DFT results

Cu substituting for Ag in Au5Ag (P4/mmm) (1 in 4) was studied in PBEsol, where its electronic density of states near the Fermi level (within about 0.4 eV) equals 0.301 states/eV per atom.
Within r2SCAN+rVV10, tetragonal Al2Ni2PtCo (P4mm, #99) is found to have an electronic density of states near the Fermi level (within about 0.4 eV) of 0.652 states/eV per atom, a spin polarization near the Fermi level of -26.85 % and a max. atomic spin moment ms of 1.673 Bohr magnetons.
Within HSE12s, a neutral Zr vacancy (15-fold site) in Zr3AlO (Cmcm) (30-atom cell) is found to have an electronic density of states near the Fermi level (within about 0.4 eV) of 0.511 states/eV per atom.
Within r2SCAN, monoclinic ordered PtSSe0.5Te0.5 (Cm, #8) (remark: doubtful: the average over energy may be far from the value at the Fermi level itself, and can even change the other way) is found to have an electronic density of states near the Fermi level (within about 0.4 eV) of 0.174 states/eV per atom.
Ge-site As (As_Ge) in trigonal Ti3Zr3Ge2Si (P31m, #157) (1 in every 12 substituted) was studied in HSE06, where its electronic density of states near the Fermi level (within about 0.4 eV) equals 0.441 states/eV per atom.
Within HSE06, trigonal Ga6Zn3Au5Ag (P31m, #157) (intermediate pair) is found to have an electronic density of states near the Fermi level (within about 0.4 eV) of 0.315 states/eV per atom.
TaSn3S8 (C2/m) was studied in r2SCAN+D3(BJ), where its electronic density of states near the Fermi level (within about 0.4 eV) equals 0.171 states/eV per atom.
Within optB88-vdW, Se-site Sn (Sn_Se) (site 4 of 4) in 6R-TaSe2 (Sn doping level: 6.25%) (remark: doubtful: the cells may differ in a second way, such as a distortion that only some of them made, so their differences needn't come from the stated change) is found to have an electronic density of states near the Fermi level (within about 0.4 eV) of 0.552 states/eV per atom.
Within PBEsol, a neutral Cu monovacancy (V_Cu) in rhombohedral GaZn2CuSe4 (R3m, #160) (32 atoms per supercell) is found to have an electronic density of states near the Fermi level (within about 0.4 eV) of 0.199 states/eV per atom.
N-site O (O_N) in tetragonal ZnLa2N2 (I4/mmm, #139) (1 in every 10 substituted) was studied in r2SCAN (remark: doubtful: the cells may differ in a second way, such as a distortion that only some of them made, so their differences needn't come from the stated change), where its electronic density of states near the Fermi level (within about 0.4 eV) equals 0.264 states/eV per atom.
Cu-site Au (Au_Cu) in tetragonal In5Cu (I4/mcm, #140) (1 in every 4 substituted) was studied in HSEsol, where its electronic density of states near the Fermi level (within about 0.4 eV) equals 0.327 states/eV per atom.
Within SCAN+rVV10, Cr3Si-type PtNb3 is found to have an electronic density of states near the Fermi level (within about 0.4 eV) of 1.045 states/eV per atom.
P-site As (As_P) in tetragonal Cu4Ca2Si3P (P4mm, #99) (1 in every 4 substituted) was studied in PBEsol, where its electronic density of states near the Fermi level (within about 0.4 eV) equals 0.264 states/eV per atom.
Ge-site As (As_Ge) in hexagonal Ga3PtMg3Ge2 (P-62m, #189) (As doping level: 25%) was studied in r2SCAN, where its electronic density of states near the Fermi level (within about 0.4 eV) equals 0.166 states/eV per atom.
trigonal Pt4TiS4Se6 (P3m1, #156) was studied in rev-vdW-DF2, where its electronic density of states near the Fermi level (within about 0.4 eV) equals 0.304 states/eV per atom.
Ti substituting for Ta in TaMn4Al3 (P4/mmm) (1 in 4) was studied in r2SCAN (remark: doubtful: the cells may be in different spin or electronic states, so their differences needn't come from the stated change), where its electronic density of states near the Fermi level (within about 0.4 eV) equals 0.633 states/eV per atom, its spin polarization near the Fermi level equals -20.84 %, its net spin magnetization integrated over the cell equals 38.73 Bohr magnetons and its max. atomic spin moment ms equals 3.224 Bohr magnetons.
Nb substituting for Hf (6-fold site) in Hf3Si2 (P4/mbm) (2.78% Nb) was studied in r2SCAN, where its electronic density of states near the Fermi level (within about 0.4 eV) equals 0.604 states/eV per atom.
Within AM05, Mo-site Zr (Zr_Mo) in β-MoB2 (1 in every 8 substituted) is found to have an electronic density of states near the Fermi level (within about 0.4 eV) of 0.276 states/eV per atom.
A neutral V interstitial in VZn3Ga3 (R-3m) (28-atom cell) was studied in PBEsol, where its electronic density of states near the Fermi level (within about 0.4 eV) equals 0.403 states/eV per atom.
Within optB88-vdW, neutral Rh on the La site (Rh_La) in tetragonal Sn5RhLa (P4/mmm, #123) (28 atoms per supercell) is found to have an electronic density of states near the Fermi level (within about 0.4 eV) of 0.457 states/eV per atom.
Pt-site Al (Al_Pt) in tetragonal In4PtMg (I4/mcm, #140) (1 in every 4 substituted) was studied in r2SCAN, where its electronic density of states near the Fermi level (within about 0.4 eV) equals 0.283 states/eV per atom.
Within HISS, Ag substituting for Bi in Zr6BiSb (Pm-3) (1 in 4) is found to have an electronic density of states near the Fermi level (within about 0.4 eV) of 0.939 states/eV per atom.
Within r2SCAN+rVV10, Ag substituting for Ni in Pt7Ni (Fm-3m) (1 in 4) is found to have an electronic density of states near the Fermi level (within about 0.4 eV) of 1.191 states/eV per atom, a spin polarization near the Fermi level of -21.58 %, a net spin magnetization integrated over the cell of 7.749 Bohr magnetons and a max. atomic spin moment ms of 1.142 Bohr magnetons.
Within r2SCAN+SOC, trigonal TaTiGe (P31m, #157) is found to have an electronic density of states near the Fermi level (within about 0.4 eV) of 0.735 states/eV per atom.
Within rVV10, WReS4 (Pmmn) is found to have an electronic density of states near the Fermi level (within about 0.4 eV) of 0.427 states/eV per atom, a G_VRH of 31.47 GPa, an aggregate Young's modulus Y (VRH) of 78.63 GPa and a polycrystalline Poisson's ratio ν (Hill average) of 0.249.
tetragonal Al8Cu2IrRu (P422, #89) was studied in rev-vdW-DF2, where its electronic density of states near the Fermi level (within about 0.4 eV) equals 0.442 states/eV per atom.
A neutral Rh-on-Zn antisite in CaRhZn (C2/m) (36-atom cell) was studied in HSE06, where its electronic density of states near the Fermi level (within about 0.4 eV) equals 0.394 states/eV per atom.
Hf-site Zr (Zr_Hf) in tetragonal Ga2CuIr2FeHf2 (P-4m2, #115) (Zr doping level: 25%) was studied in r2SCAN, where its electronic density of states near the Fermi level (within about 0.4 eV) equals 0.472 states/eV per atom and its spin polarization near the Fermi level equals 12.02 %.
Within r2SCAN+D3(BJ)-ATM, B-site C (C_B) in hexagonal Pd7B3 (P6_3mc, #186) (1 in every 12 substituted) is found to have an electronic density of states near the Fermi level (within about 0.4 eV) of 0.328 states/eV per atom.
Within HISS, a neutral Pd monovacancy (V_Pd) (12-fold site) in hexagonal Cu2Pd6Ge (P-62m, #189) (27 atoms per supercell) is found to have an electronic density of states near the Fermi level (within about 0.4 eV) of 0.283 states/eV per atom.
Within HSE06, Pt-site Ni (Ni_Pt) in cubic PtV7 (Im-3m, #229) (1 in every 4 substituted) is found to have an electronic density of states near the Fermi level (within about 0.4 eV) of 0.826 states/eV per atom.
A neutral Pd self-interstitial (Pd_i) in tetragonal Sn4In2PdSr2 (I4/mmm, #139) (36 atoms per supercell) was studied in BEEF-vdW, where its electronic density of states near the Fermi level (within about 0.4 eV) equals 0.473 states/eV per atom.